When thermal ABC-type ALD of NbSi2 (A = Nb(CH3O)5, B = SiCl4, C = H2) on Si-terminated NbSi2(10-12) (doses: 10 Pa for 2 s then 100 Pa for 10 s then 100 Pa for 10 s, with 5 s purges) is calculated with a mean-field microkinetic model on rev-vdW-DF2 (worse than guessing on published processes) (remark: this model missed its lab check; growth from the precursor alone may be false; the model has no sink for the precursor's carbon, so any that stays limits growth; saturation is unsure, as dense layers rebuild the surface; no growth of NbSi2, with solid SiO2 favoured; that may be false, as this functional puts deposition too far uphill; not yet steady), the net GPC (Nb, 300 °C) is 0.00 atoms/nm², the net GPC (Si, 300 °C) is 0.00 atoms/nm², the net GPC (Nb, 400 °C) is 0.00 atoms/nm² and the net GPC (Si, 400 °C) is 0.00 atoms/nm².